Calculated properties

AM05 run on Ti-Pt compound TiPt8 in I4/mmm, #139, gold incorporated on the platinum sublattice (next to 11 Pt and 1 Ti), with 6.25% gold finished: near-Fermi-level density of states (DOS, window half-width ≈ 0.4 eV) = 0.823 states/eV per atom
r2SCAN run on ordered ZnSe0.5Te0.5 in R3m, #160 finished: unit-cell parameter a = 4.171 Å, lattice parameter c = 81.58 Å